Compound & System & Method & Remark & Overall barrier height including desorption, max(E$_{j}$ − E$_{i}$) over all states i and later states j [eV] \\
\hline
α-cristobalite SiO$_{2}$(101) surface with 4.9 single silanol groups/nm² & reaction O-Al(iBu)2* → O-AlH(iBu)* + Me2C=CH2 (β-hydride elimination; following O-H* + Al(iBu)3 → O-Al(iBu)2* + isobutane; the grafted Al is bonded to one O and one OH of the surface), A$_{cell}$ = 1.63 nm² & rev-vdW-DF2//r²SCAN+rVV10 & not checked against measurements; a higher saddle may lie on the way; the path ends above the lowest product, and the step's own rise may be far lower & 1.87 \\